DFT results

PBEsol+DMFT gives NbPt2Al3 (space group P4/mmm) a largest long-lived d-shell local moment in the paramagnetic state of 0.045 Bohr magnetons, a largest instantaneous d-shell magnetic moment of 1.712 Bohr magnetons and a mass enhancement factor of 1.032.
PBEsol+DMFT predicts that HfPtPdCu (space group I-4m2) has a largest long-lived d-shell local moment in the paramagnetic state of 0.000 Bohr magnetons, a largest instantaneous d-shell magnetic moment of 0.775 Bohr magnetons and a mass enhancement factor of 1.003.